DFT results

At the DFT-LDA level, CaAg2GaS4(100) (space group I-42m, no. 121) (film thickness 16.9 Å) shows a density of states within about 0.2 eV of the Fermi level of 0.334 states/eV per atom.

According to DFT (r2SCAN), SrSnS2(110) (space group P21/m, no. 11) (film thickness 8.8 Å) has a surface energy of 0.31 J/m2.

According to hybrid DFT (HSE06), Fr2TeS2(110) (space group Cmc21, no. 36) (film thickness 19.2 Å) has a surface energy of 0.13 J/m2.

According to DFT (r2SCAN), FePdNi3 (space group P-1, no. 2) has a formation energy of -0.05 eV/atom.